{"compound": "reaction Mo(CH2CHCH2)Cp(CO)2* → Mo(CH2CHCH2)Cp(CO)* + CO* on Mo(110) precovered with 4.6 H per nm²", "system": "1.75 nm² cell", "method": "r2SCAN+rVV10//rev-vdW-DF2", "remark": "the same calculation in rev-vdW-DF2 missed its lab check on clean surfaces' barriers; a bond is so stretched that an adsorbate may be little more than its pieces; an adsorbed state may be short-lived", "activation barrier from the adsorbed reactant [eV]": 0.32}